DFT results

crystal  space group  system  functional  remark  ΔE_sub [eV]
In2Ga5PAs6  Cm  Ge atom occupying an As lattice site (Ge_As) (site 1 of 6), 1 of 18 replaced  PET-MAD-S 1.6+D3(BJ) (machine-learned potential)  -  1.24
chalcopyrite copper aluminum ditelluride  -  Ti atom occupying a Cu lattice site (Ti_Cu), 1 of 8 replaced  r²SCAN  -  1.15
ScInTe3  Cc  Bi substituting for Te (next to 1 In and 2 Sc), 1 in 18  r²SCAN  doubtful: it includes the strain energy of another functional's geometry  1.99
V3Mo3B4  C2  Ti atom occupying a vanadium lattice site (Ti_V) (6-fold site), 1 of 9 replaced  rMS-RPBEl  doubtful: it includes the strain energy of another functional's geometry  -0.29
Sc2S2Se  Immm  Br atom occupying a Se lattice site (Br_Se), 1 of 7 replaced  PBEsol  doubtful  -0.22
alpha-tin monosulfide  Pnma  Mo atom occupying a Sn lattice site (Mo_Sn), 1 of 16 replaced  SevenNet-l3i5 (machine-learned potential)  -  1.15
Nb2PtNi  P4/mmm  Pd atom occupying a Ni lattice site (Pd_Ni), 1 of 8 replaced  optPBE-vdW  doubtful: it includes the strain energy of another functional's geometry  -0.22
AuAg2  P-62m  Li substituting for Au (site 1 of 2), 1 in 9  PBEsol  -  -0.56
double perovskite Ba2MgTeO6  -  Rb atom occupying a Ba lattice site (Rb_Ba), 1 of 8 replaced  SevenNet-l3i5+D3(BJ) (machine-learned potential)  -  4.24
ordered Ga0.75Al0.25As  P3m1  N atom occupying an As lattice site (N_As) (site 6 of 8), 1 of 24 replaced  WC  doubtful: it includes the strain energy of another functional's geometry  0.33
Ruddlesden-Popper Ba2ZrO4  -  Sn atom occupying a Zr lattice site (Sn_Zr), 1 of 5 replaced  HSE06  doubtful: it includes the strain energy of another functional's geometry  5.49
Y6CoCu5  C2/m  Ni atom occupying a Cu lattice site (Ni_Cu) (site 2 of 3), 1 of 10 replaced  HSE06  -  -0.19
Pb5Sn3Te8  Cmmm  Ge substituting for Pb (site 3 of 3), 1 in 10  r²SCAN  doubtful: the cells may differ in a second way, such as a distortion that only some of them made, so their differences needn't come from the stated change  1.13
WC-type tantalum nitride  -  As atom occupying a Ta lattice site (As_Ta), 1 of 18 replaced  optB88-vdW  doubtful: it includes the strain energy of another functional's geometry  5.28
chalcopyrite silver thiogallate  I-42d  C atom occupying a Ga lattice site (C_Ga), 1 of 8 replaced  r²SCAN  -  6.15
alpha-potassium octahydrotriborate  -  Al atom occupying a B lattice site (Al_B) (4-fold site), 1 of 12 replaced  rMS-RPBEl  doubtful: it includes the strain energy of another functional's geometry  0.49